Q: What does HISS give for ordinary Si–Si bond in the vicinity of the Si(001)/Si4O5N2 interface (1.0 Å into the Si from interface 1, total charge +1, reaction: among the atoms of Si-H-Si, a step that breaks Si-H and Si-H and forms Si-Si and O-H) (remark: one path at one site in one model; the products have a lower arrangement; not checked against measurements)?
A: The energy change of the reaction (products minus reactants) is 1.36 eV.

Q: What does RPBE give for an ordinary Si-O bond in the near-interface region of a-SiO2 on a-InGaZnO4, model 2 (0.8 Å into the amorphous SiO2 from interface 2, total charge 0, reaction: Si-O + H2O → Si-OH + H-O) (remark: one path at one site in one model; an end point may not be fully relaxed; the path dips below its end; not checked against measurements)?
A: The energy change of the reaction (products minus reactants) is 0.80 eV.

Task: estimate the DFT (r2SCAN) result for Si dangling bond back-bonded to two Si and one O near the interface of the HfO2/SiO2/Si(001) stack (0.5 Å into the Si from interface 4, the lower (001) face of Si against SiO2, total charge 0, reaction: among the atoms of Si-H + HF, a step that breaks Si-H, O-H and Hf-F and forms Si-F, Hf-H and H-H) (remark: one path at one site in one model; the start differs between HSE06 and r2SCAN; not checked against measurements).
Answer: energy change of the reaction (products minus reactants) -0.97 eV

Q: What does RPBE give for vacant O site near the boundary between Al2O3 and GaN(0001) (1.1 Å into the amorphous Al2O3 from interface 2, the N face, (000-1), of GaN against Al2O3, total charge 0, reaction: among the atoms of the O vacancy + H2, a step that breaks O-Al, Al-O, Al-Al, Al-H and O-H and forms Al-O, Al-H, Al-H, Al-O, Al-H, Al-O and Al-H) (remark: one path at one site in one model; the start differs between HSE06 and r2SCAN; not checked against measurements)?
A: The energy change of the reaction (products minus reactants) is -1.86 eV.

Task: estimate the r2SCAN+rVV10 result for a regular Si-N bond near the interface of Si2N2O on Si(001) (2.2 Å into the amorphous Si2N2O from interface 1, total charge 0, reaction: Si-N + HF → Si-F + H-N) (remark: one path at one site in one model; the bonds that change differ from those named; may include a change elsewhere in the stack; not checked against measurements).
Answer: energy change of the reaction (products minus reactants) -1.82 eV

Q: What does RPBE give for ordinary Hf–O bond in the vicinity of the interface of amorphous HfO2 on amorphous InGa3Zn2O8 (3.0 Å into the amorphous HfO2 from interface 1, total charge 0, reaction: Hf-O + H2O → Hf-OH + H-O) (remark: one path at one site in one model; may include a change elsewhere in the stack; the reactants have a lower arrangement; the products have a lower arrangement; not checked against measurements)?
A: The energy change of the reaction (products minus reactants) is 0.35 eV.

Q: What does HISS give for ordinary Al–O bond in the vicinity of the interface of amorphous Al2O3 on amorphous In3GaZn2O8 (0.0 Å into the amorphous Al2O3 from interface 1, total charge 0, reaction: among the atoms of Al-O + H2, a step that breaks In-O, In-O, Zn-O, O-Al, O-Al, Al-O and H-H and forms Ga-H, Ga-O, In-H, Zn-O, Zn-O, O-Al, O-H and Al-O) (remark: one path at one site in one model; may include a change elsewhere in the stack; not checked against measurements)?
A: The energy change of the reaction (products minus reactants) is 0.54 eV.

Task: estimate the DFT (r2SCAN) result for ordinary In–O bond in the vicinity of the interface of amorphous HfO2 on amorphous InGaZn4O7 (0.7 Å into the amorphous InGaZn4O7 from interface 2, total charge 0, reaction: among the atoms of In-O + H2O, a step that breaks Zn-O, O-Hf, Hf-O, Hf-O and O-H and forms In-O, Zn-O, Hf-O and O-H) (remark: one path at one site in one model; not checked against measurements).
Answer: energy change of the reaction (products minus reactants) 0.02 eV

Task: estimate the DFT (r2SCAN) result for a regular C–C bond in the near-interface region of SiO2-covered 4H-SiC polar surfaces (structural model 4) (1.1 Å into the 4H-SiC from interface 1, the Si face, (0001), of 4H-SiC against SiO2, total charge +1, reaction: among the atoms of C-H-C, a step that breaks C-H and forms C-C and O-H) (remark: one path at one site in one model; the products have a lower arrangement; not checked against measurements).
Answer: energy change of the reaction (products minus reactants) 0.25 eV

Q: What does r2SCAN+rVV10 give for a Ga dangling bond (backed by three N) near the interface of SiO2 on the polar faces of GaN (0.7 Å into the GaN from interface 1, the Ga face, (0001), of GaN against SiO2, total charge 0, reaction: Ga-H + H′2 → Ga-H′ + HH′) (remark: one path at one site in one model; an end point may not be fully relaxed; the path dips below its end; not checked against measurements)?
A: The energy change of the reaction (products minus reactants) is -0.44 eV.

Q: What does HISS give for a Si3≡Si• dangling bond near the SiO2/Si(001) interface, model 3 (0.8 Å into the Si from interface 2, total charge -1, reaction: Si-H + H in a bond of the channel → bare Si + H2) (remark: one path at one site in one model; the bonds that change differ from those named; the reactants have a lower arrangement; the products have a lower arrangement; the same calculation in HSE06 missed its lab check)?
A: The energy change of the reaction (products minus reactants) is 0.46 eV.

Task: estimate the RPBE result for a regular Si-O bond near the interface of monoclinic HfO2(001) on amorphous SiO2 (0.6 Å into the amorphous SiO2 from interface 1, total charge 0, reaction: Si-O + H2 → Si-H + H-O) (remark: one path at one site in one model; the bonds that change differ from those named; may include a change elsewhere in the stack; not checked against measurements).
Answer: energy change of the reaction (products minus reactants) 1.50 eV

Task: estimate the DFT (r2SCAN) result for a regular Al-O bond near the interface of amorphous Al2O3 on amorphous InGaZnO4 (0.1 Å into the amorphous InGaZnO4 from interface 1, total charge 0, reaction: Al-O + H2 → Al-H + H-O) (remark: one path at one site in one model; the bonds that change differ from those named; not checked against measurements).
Answer: energy change of the reaction (products minus reactants) 1.68 eV

Task: estimate the LC-ωPBE result for an As dangling bond (backed by two Ga and one Al) near the interface of Al2O3 on As-terminated GaAs(001) (1.0 Å into the GaAs from interface 2, the lower As-terminated (001) face of GaAs against Al2O3, total charge 0, reaction: among the atoms of As• + HF, a step that breaks As-H and Al-F and forms As-H and Al-F) (remark: one path at one site in one model; the dangling bond's spin starts on another atom; an end point may not be fully relaxed; not checked against measurements).
Answer: energy change of the reaction (products minus reactants) 1.30 eV

Task: estimate the DFT (r2SCAN) result for ordinary Si–O bond in the vicinity of the interface of amorphous La2O3 on amorphous SiO2 (2.7 Å into the amorphous SiO2 from interface 1, total charge 0, reaction: Si-O + a free H atom → Si• + H-O) (remark: one path at one site in one model; an end point may not be fully relaxed; may include a change elsewhere in the stack; the path dips below its start; not checked against measurements).
Answer: energy change of the reaction (products minus reactants) -0.19 eV

Q: What does hybrid DFT (HSE06) give for Si_db (back-bonded to two Si and one Ge) in the vicinity of the interface of a nitrided SiO2 film on Si0.75Ge0.25(110) pseudomorphic to Si (0.6 Å into the Si0.75Ge0.25 from interface 1, total charge 0, reaction: Si• + H2 → Si-H + H) (remark: one path at one site in one model; the released atom ends up bonded, not free; an end point may not be fully relaxed; the path dips below its end; this method missed its lab check)?
A: The energy change of the reaction (products minus reactants) is 0.32 eV.